r2SCAN+rVV10 predicts that zinc-blende indium antimonide has an average volume of indium atoms by Bader partitioning of 27.6 Å³ and an average volume of antimony atoms by Bader partitioning of 41.8 Å³.
r2SCAN+rVV10 gives NaGa2PaCl8 in P2/m an average volume of sodium atoms by Bader partitioning of 10.0 Å³, an average volume of gallium atoms by Bader partitioning of 24.5 Å³, an average volume of protactinium atoms by Bader partitioning of 17.7 Å³ and an average volume of chlorine atoms by Bader partitioning of 34.2 Å³.